Computed values

[r2SCAN] CoLi₃H₆ [C2/m], (001) surface, spin-unpolarized: surface energy per unit area = 0.5 J m-2
[r2SCAN] TaHf₂C₂N [Immm], (010) surface: surface energy per unit area = 1.7 J m-2
[PBEsol] PrH₃ [Pnnm], (011) surface: surface energy per unit area = 0.7 J m-2
[r2SCAN] Cr₄ScCuS₈ [F4̄3m], (311) surface (remark: may be polar): surface energy per unit area = 0.7 J m-2